r2SCAN gives OsBeSi (I4mm) a volume of 11.3 Å³ per atom.
r2SCAN predicts that LiTcO4 (Cmcm) has a magnetic moment of 0.00 μB per atom.